DFT results

Crystal  Space group  System  Theory  VBM depth below vacuum [eV]
tetragonal Al₂SbAs  I4̄2d, no. 122  (101)-oriented surface, a half layer of Al termination above Sb, from the bulk band edges  HSE06  5.20
tetragonal YCuOTe  P4/nmm, no. 129  (101)-oriented surface, Te termination above CuO, from the bulk band edges  r2SCAN  4.81